[HSE06] monoclinic InTlCu₂Te₄ [C2] (remark: doubtful: it includes the strain energy of another functional's geometry): enthalpy of mixing ΔH_mix from the I4̄2d end members CuInTe₂ and CuTlTe₂ = 0.655 meV/atom